La₄Al₂O₉ (111̄) in P2₁/c, No. 14 by DFT (r2SCAN) → ionization potential 4.8 eV
LuBiO₃ (0001) in R3̄, No. 148 by DFT (r2SCAN) → ionization potential 4.0 eV
Tl₂PtSe₂ (100) in Pbam, No. 55 by r2SCAN+rVV10 → ionization potential 4.2 eV
AlWO₄ (201̄) in C2/m, No. 12 by DFT (r2SCAN) → ionization potential 5.7 eV
LaCuO₃ (302̄) in P2₁/c, No. 14 by r2SCAN+U → ionization potential 5.0 eV
Sr₄Mn₃O₁₀ (010) in Cmce, No. 64 by r2SCAN+U → ionization potential 4.3 eV
TiSnO₃ (110) in I4/m, No. 87 by DFT (r2SCAN) → ionization potential 5.5 eV
CaB₂C₁₆ (001) in Cmmm, No. 65 by DFT (r2SCAN) → ionization potential 2.1 eV